crystal & symmetry & method & birefringence Δn & refr. index & experimental value \\
\hline
LiAlTe2 & I-42d & HSE06, of the electrons alone, at long wavelengths & 0.054 & 2.350 & - \\
CdBeS$_{2}$ (cadmium beryllium sulfide) & Pna2$_{1}$, orthorhombic & r2SCANh, of the electrons alone, at long wavelengths & 0.055 & 2.267 & - \\
MgAl$_{2}$O$_{4}$ spinel & Fd$\bar{3}$m, cubic & r2SCAN0, of the electrons alone, at long wavelengths & 0.000 & 1.664 & refractive index 1.72 (spinel, visible light) \\
TiSn$_{2}$O$_{6}$ (titanium tin oxide) & P4$_{2}$/mnm, tetragonal & HSE06, of the electrons alone, at long wavelengths & 0.129 & 2.118 & - \\
La$_{4}$Ti$_{3}$O$_{12}$ (lanthanum titanium oxide) & R$\bar{3}$, rhombohedral & r2SCAN, of the electrons alone, at long wavelengths & 0.153 & 2.344 & - \\
Ga$_{2}$Si$_{2}$O$_{7}$ & C2/c, monoclinic & HSE06, of the electrons alone, at long wavelengths & 0.050 & 1.699 & - \\
Sr$_{2}$ZnS$_{3}$ (strontium zinc sulfide) & Pnma, orthorhombic & r2SCAN, of the electrons alone, at long wavelengths & 0.038 & 2.204 & - \\
Al$_{2}$GeTe & P$\bar{4}$m2, tetragonal & HSEsol, of the electrons alone, at long wavelengths & 0.030 & 3.155 & - \\
ilmenite-type MnGeO$_{3}$ & - & HSE06, on the structure from r2SCAN+U, of the electrons alone, at long wavelengths & 0.036 & 1.968 & MnGeO3 (orthopyroxene (enstatite type), Pbca): refractive index 1.826 (single crystal, at 589 nm, least principal value) \\
CuAu-I Ga$_{0.5}$Al$_{0.5}$As & - & r2SCANh, of the electrons alone, at long wavelengths & 0.000 & 3.033 & - \\
Al2GeO5 & Cmcm & r2SCANh, of the electrons alone, at long wavelengths & 0.063 & 1.757 & - \\
Cs$_{4}$FeMo$_{3}$O$_{12}$ (cesium iron molybdenum oxide) & Cc, monoclinic & HSE06, on the structure from r2SCAN+U, of the electrons alone, at long wavelengths & 0.036 & 1.705 & - \\
Sr$_{12}$Al$_{14}$O$_{33}$ (strontium aluminum oxide) & I$\bar{4}$, tetragonal & PBE0, of the electrons alone, at long wavelengths & 0.010 & 1.610 & - \\
SrLaZnRuO6 & Pc & HSE06, on the structure from r2SCAN, of the electrons alone, at long wavelengths & 0.023 & 2.304 & - \\
AcSiS$_{3}$ & P2$_{1}$/c, monoclinic & r2SCANh, of the electrons alone, at long wavelengths & 0.016 & 2.264 & - \\
SmIO$_{5}$ & C2/c, monoclinic & HSE06, of the electrons alone, at long wavelengths & 0.030 & 1.888 & - \\